When double perovskite Ba2ZnMoO6 is calculated with PBEsol0, the calculated band gap is 4.27 eV. When ScInO3(10-11) [R-3, rhombohedral] (13.2 Å thick film) is calculated with HSE06, the calculated band gap is 3.97 eV.